{"formula": "cubic Ni2AgSn", "sg": "No. 225", "case": "(110) surface, 8.6 Å thick layer", "xc": "PET-MAD-S 1.6 (machine-learned potential)", "γ_surf [J/m2]": 1.17}
{"formula": "monoclinic Cd3HgZnTe5", "sg": "No. 8", "case": "(010) surface, 6.8 Å thick layer", "xc": "DFT-PBE", "remark": "doubtful: it includes the strain energy of another functional's geometry", "γ_surf [J/m2]": 0.26}